Calculated properties

| Compound | System | Functional | Remark | Shortest interfacial H–Co bond, adsorbate H to surface Co [Å] | Shortest interfacial H–Si bond, adsorbate H to surface Si [Å] |
|---|---|---|---|---|---|
| atomic H adsorbed on Si-terminated CoSi2(111) precovered with 3.4 (EtCp) per nm² | 1.49 nm² surface supercell | rev-vdW-DF2 | the layer has a lower arrangement that the search missed | 1.55 | 1.81 |